Q: What does r2SCAN give for a neutral Ru vacancy (next to 6 Ru and 8 Ta) in CuRu$_4$Ta$_3$ (Pmmm) (32-atom supercell, referenced to the pure elements)?
A: The energy of formation is 2.05 eV.

Task: estimate the MACE-MPA-0 (machine-learned potential) result for HfZnN$_2$(110) surface (I-42d) (thickness t = 9.9 Å).
Answer: surface energy σ 1.56 J/m2

Q: What does HSE06 give for V$_6$PdPtSi$_3$Ge (Pm) (remark: doubtful: it includes the strain energy of another functional's geometry)?
A: The ΔE$_f$ is -0.50 eV per atom.

Q: What does r²SCAN+rVV10 give for Co substituting for Si in orthorhombic BeSiN2 (Pna21) (1 in 8) (remark: doubtful: the cell isn't fully relaxed)?
A: The energy of substitution is 6.21 eV.

Task: estimate the HSE06 result for Pd$_2$YSi(10-10) surface (P6$_3$/mmc) (thickness t = 14.7 Å).
Answer: average DOS within approximately ±0.2 eV of the Fermi level 0.350 states/eV per atom

Task: estimate the HSE06 result for the (010) surface of ZrCoGe (Pnma) (7.8 Å film).
Answer: workfunction 4.26 eV

Q: What does LDA give for Si incorporated on the Ga sublattice (next to 2 N) in Ga$_4$NAs$_3$ (Amm2) (1-in-16 replacement) (remark: doubtful: it includes the strain energy of another functional's geometry)?
A: The energy of substitution is -0.20 eV.

Task: estimate the SG4 result for In incorporated on the Na sublattice (6-fold site) in Sn$_3$AuNa$_2$ (P6$_3$/mmc) (1-in-8 replacement).
Answer: calculated electronic gap between occupied and empty levels 0.000 eV